Simulation summary

crystal; case; method; remark; result
bare (-111) surface of monoclinic ZrO2; reaction Hf(NMe2)4 → Hf(NMe2)3* + NMe2* (dissociative adsorption), 1.33 nm² cell; HSE06-D3(BJ)//r²SCAN+rVV10; "r2SCAN+rVV10 missed its lab check on barriers; a higher saddle may lie on the way"; "activation barrier (from the adsorbed state) 0.89 eV; transition-state energy (relative to the separated reactants) -3.09 eV; reverse barrier 0.43 eV"
gas-phase dissociation ZnMe(hfac)⁺ → Zn(hfac)⁺ + CH3; hfac: hexafluoroacetylacetonato; ωB97M-V//ωB97X-D3(BJ); not checked against measurements; dissociation energy at 0 K 1.51 eV
one Cu atom on free-standing monolayer 1H-WS2 with one W vacancy; -; RPBE on r²SCAN+rVV10 geometries; "not checked against measurements; leaving the opening costs more"; barrier to pass through the sheet from where it lands 0.07 eV
elementary step HCHO* → HCO* + H* on the Si-terminated (011) surface of IrSi (axes b < a < c); -; optB88-vdW//rev-vdW-DF2; not checked against measurements; reaction energy (each species adsorbed separately) 0.21 eV
unsupported (001) slab of rutile TiO2 (space group P42/mnm) containing 10 cation layers; 2×2 cell, with 2 × (O replaced by 2 F) on each face per 84 Å² cell; r²SCAN+rVV10; "not checked against measurements; these methods wrongly put other TiO2 phases below rutile"; energy relative to the bulk rutile (P42/mnm) phase and free HF and H2O at 0 K 204.1 meV per cation
one Ta atom on free-standing monolayer h-BN with a six-atom hole (one ring) whose 6 rim atoms each carry one H; -; rev-vdW-DF2 on r²SCAN+rVV10 geometries; "not checked against measurements; a trap on the path costs more to leave; leaving the opening costs more"; barrier to pass through the sheet from where it lands 0.10 eV
a regular In-O bond near the interface of amorphous Al2O3 on amorphous InGaZnO4; 2.0 Å into the amorphous InGaZnO4 from interface 1, total charge 0, reaction: In-O + H2 → In-H + H-O; HISS; "one path at one site in one model; the bonds that change differ from those named; an end point may not be fully relaxed; not checked against measurements"; "forward barrier 0.80 eV; reverse barrier 1.61 eV; reaction energy (final less initial state) -0.81 eV"
bare (0001) surface of α-Al2O3; ordered monolayer of the thiol C10H5F17S (R-SH → RS* + H*, R = 1H,1H,2H,2H-perfluorodecyl, H* on a surface anion), 2.04 molecules per nm², 2 per cell; r²SCAN+rVV10 on rev-vdW-DF2 geometries; "this kind of calculation missed its lab check; such changes were mostly too negative; a surface atom has sunk, which raises the work function, and another form may be as low"; change in work function on coating (the step in the vacuum level, with no band bending) 0.65 eV